Calculated properties

tetragonal CsMg4PAs2 (P4/mmm) | vdW-DF3-opt1 | lowest optical phonon frequency at Γ (imaginary shown as negative): 47.38 1/cm
ilmenite SnZnO$_{3}$ | HISS | lowest optical phonon frequency at Γ (imaginary shown as negative): 120.7 1/cm
tetragonal Cu$_{3}$Nb (I4/mmm) | PET-OMat-S (machine-learned potential) | lowest optical phonon frequency at Γ (imaginary shown as negative): 162.0 1/cm
BeCd5Se2Te4 (P3m1) | DFT-PBEsol | lowest optical phonon frequency at Γ (imaginary shown as negative): 19.73 1/cm | lattice thermal conductivity (κ$_{xx}$ + κ$_{yy}$ + κ$_{zz}$)/3 at 300 K: 3.113 W/m·K | κ$_{L}$ perpendicular to c at 300 K: 3.440 W/m·K | mean phonon thermal conductivity κ$_{ph}$ at 300 K, excluding phonon-isotope scattering: 3.160 W/m·K